DFT results

formula  symmetry  system  functional  remark  result
Ca1 Cu3 Mg3  P6₃/m, hexagonal  (0001) surface, 6.3 Å film  HSE06  doubtful: it includes the strain energy of another functional's geometry  surface energy 0.89 J/m^2
Co4 Ni1 Si9 W1  R3m, rhombohedral  neutral silicon vacancy (VSi) (site 2 of 9), 45-atom cell, from the pure elements  PET-OMat-S (machine-learned potential)  -  defect formation enthalpy ΔHf 1.94 eV
Ag9In2Ga  P4/mmm  neutral In vacancy, 24-atom cell, from the pure elements  MACE-MPA-0 (machine-learned potential)  -  defect formation enthalpy ΔHf 0.85 eV
Hf1 Ir2 Sc2  P3̄m1, trigonal  (112̄0) surface, 4.5 Å film  HSE06  -  density of states within about 0.2 eV of the Fermi energy 0.750 states/eV per atom
HfGa7  Fm-3m  Sn substituting for Ga (next to 12 Ga), 1 in 28  PET-OMAD-S (machine-learned potential)  -  ΔE_sub 0.48 eV
Ca2 Mg3 Zn1  P6₃/mmc, hexagonal  (101̄0) surface, 5.3 Å film  PBEsol  -  density of states within about 0.2 eV of the Fermi energy 0.869 states/eV per atom
Nb4Fe2NiPtSn4  I-4  -  MACE-MPA-0 (machine-learned potential)  -  formation energy from the elements -0.29 eV/atom
C3 Hf5 N3 Zr1  P3m1, trigonal  molybdenum substituting for hafnium (MoHf) (site 3 of 5), 1 in 15  PBEsol  -  ΔE_sub 2.03 eV
Be2Hf  P6/mmm  Nb substituting for Hf, 1 in 12  r2SCAN  -  a 3.773 Å; c-axis lattice parameter 3.147 Å; mean distance between the dopant and its 12 nearest neighbours 2.636 Å; relative change in mean atomic volume -1.003 %
neptunium monoselenide (NpSe)  Fm3̄m, cubic  (001) surface, 11.4 Å film  r2SCAN  doubtful: the cells may be in different spin or electronic states, so their differences needn't come from the stated change  surface energy 0.35 J/m^2
Ni1 O6 Pt1 Sr2  R3̄, rhombohedral  neutral strontium vacancy (VSr), 40-atom cell  PBEsol  -  density of states within about 0.4 eV of the Fermi energy 0.718 states/eV per atom
Cr1 W1  Pm3̄m, cubic  (110) surface, 6.4 Å film  LDA  -  E_vac − EF 5.09 eV